Calculated properties

Calculations on CaMnF6 (P312) with PBEsol+U (remark: doubtful) yield an electron effective mass m* of 4.71 m_e.
With hybrid DFT (HSE06), we obtain for La2AuCdSi2 (P-6m2) (using the La2AuZnSi2 cell parameters) a calculated band-gap energy of 0.00 eV.